reaction Ru(C6H6)(chd)* → Ru(cyclo[CCHCHCHCHCH])(chd)* + H* on Ru(10-15), chd: 1,3-cyclohexadiene / rev-vdW-DF2 / C-H separation at the saddle point for the dissociating bond: 1.56 angstrom / TS imaginary mode frequency with a frozen slab (absolute value): 836 cm^-1 / q_Bader(ads) at the TS: -0.71 e / E_ZPE(TS) − E_ZPE(IS): -0.13 eV